Formula	Symmetry	Case	Method	Remark	Result	measured
Ca2 Mn1 O6 Ti1	No. 123	-	GGA-PBE	not the ground state; doubtful	density of electronic states g(E) within roughly 0.2 eV on either side of the Fermi level 0.040 states/eV per atom; DOS spin polarization near EF 73.68 %	-
ordered Na0.5Li0.5NbO3	No. 146	under uniaxial strain of -2.4% in the [0001] direction, other dimensions fixed	GGA-PBEsol	-	me* 1.27 m_0	-
Al1 O3 Sc1	No. 8	-	SevenNet-l3i5 (machine-learned potential)	-	B0 124 GPa	Al1 O3 Sc1 (orthorhombic perovskite, Pnma): bulk modulus 218 GPa (298 K)
ordered Al0.25Ga0.75As0.25P0.75	No. 160	-	r²SCAN	-	volume 21.1 Å³ per atom	-
rock-salt InN	-	under uniaxial strain of +1.6% in the [001] direction, other dimensions fixed	GGA-PBE	-	mean NN distance 2.354 Å; minimum first-shell distance around In 2.354 Å; distance from indium to the furthest atom in its first coordination sphere 2.392 Å	-
BaMnIrAs2	I-4m2	-	r²SCAN	-	total magnetic moment per atom 0.62 μB/atom	-
B1 Fe1 Pd1	No. 46	-	GGA-PBE	-	total magnetic moment per atom 0.80 μB/atom	-
Cu2 Hf1 Mg1 Te4	No. 82	-	GGA-PBEsol	-	computed band gap 0.93 eV	-